Simulation summary

Compound, Symmetry, Theory, Result, measured
tantalum oxyphosphate (TaO(PO4)), "Cc, monoclinic", r2SCAN meta-GGA, band gap pressure coefficient -0.8 meV/GPa; calculated hydrostatic deformation potential of the gap (dE_g/dlnV) 0.04 eV; calculated direct-gap volume deformation potential aV 0.04 eV; K 49.7 GPa, -
Ni3 Pt2 Zn4, "C2/m, monoclinic", r2SCAN meta-GGA, 3d-projected electron count per Ni site in the occupied bands 9.0; EF-referenced center of mass of the occupied Ni 3d partial DOS -1.52 eV; 5d-projected electron count per Pt site in the occupied bands 9.3; EF-referenced center of mass of the occupied Pt 5d partial DOS -3.69 eV; 3d-projected electron count per Zn site in the occupied bands 10; EF-referenced center of mass of the occupied Zn 3d partial DOS -7.51 eV, -
Bi1 La1 O4, "C2/c, monoclinic", r2SCAN meta-GGA, minimum bismuth–oxygen bond distance d_min 2.03 Å; minimum lanthanum–oxygen bond distance d_min 2.42 Å, -
Bi5 Sr1, "Cmmm, orthorhombic", r²SCAN+rVV10, lightness in the CIE L*a*b* color space 88; a* coordinate in CIELAB color space -1; CIELAB b* 0.00; CIELAB chroma C* 1, -
F6 Mn1 Sn1, "Fm-3m, cubic", r²SCAN+U, net magnetic moment μ 0.00 Bohr magnetons per atom, -
Al1 La2 Pd6, "R-3m, rhombohedral", r2SCAN meta-GGA, small-sphere absorption in water over the 400–700 nm range 14 μm²/μm³; small-sphere absorption in water over the 700–1350 nm range 6.4 μm²/μm³, -
Ba1 Rh1 Sb2, "Cmcm, orthorhombic", r²SCAN+rVV10, ε1 at 633 nm -0.11; imaginary permittivity ε″ at 633 nm 14, -
Mn1 Nb5 Ru6, "Immm, orthorhombic", r2SCAN meta-GGA, ρ_calc 10.1 g/cm³, -
HTB-FeF3, Cmcm, r²SCAN+U shifted to the HSE06 gap, long-wavelength refractive index 1.51; high-frequency dielectric constant ε∞ 2.28; real part of the complex refractive index at 589 nm 1.53; optical birefringence (λ → ∞) 0.015; double refraction for 589 nm light 0.017; Abbe number Vd 31, "FeF3 (rhombohedral, R-3c): refractive index = 1.54 (single crystal, at 525 nm)"
H2 N1 Sc2, "P-3m1, trigonal", r2SCAN meta-GGA, unscreened free-electron (Drude) plasma energy 3.89 eV; minimum Drude plasma frequency over polarization directions 3.73 eV; ħω of the lowest plasmon 1.11 eV; onset of interband transitions 1.11 eV; above-plasmon transparency window width 0.00 eV; solar absorptivity of the opaque material 63 %, -
K3Na3Nb8O15(PO4)5, R32, HSE06 hybrid DFT, calculated Eg 0.36 eV, -
Al1 F6 V1, "R-3, rhombohedral", HSE06 hybrid DFT, calculated Eg 3.72 eV, -
Au1 Bi1 La1, "P63/mmc, hexagonal", r²SCAN+rVV10, principal component of the electric field gradient at the bismuth site -23.1 ×10²¹ V/m²; quadrupole asymmetry parameter for bismuth 0.00; size of the Bi NMR quadrupolar coupling CQ 235 MHz; highest ν_NQR(Bi) 39.2 MHz, -
C9H8AgN5O3S2, "P21, monoclinic", r²SCAN+rVV10, me* (DOS) 17 m₀; conduction band effective density of states Nc at 300 K 1.7e+21 cm^-3; E_CB2 − E_CB1 0.00 eV; hole effective mass mp* 7.9 m₀; density-of-states mass md* for holes 6.1 m₀; Nv at 300 K 3.8e+20 cm^-3, -
Ba1 Br6 La1 Li1, "P-31c, trigonal", r²SCAN+rVV10, average volume per atom 35.2 A^3/atom, -
antiperovskite Pr3AlC, -, r2SCAN meta-GGA, wavelength at the reflectance minimum 740 nm; reflectivity at the bottom of the spectral dip 44 %, -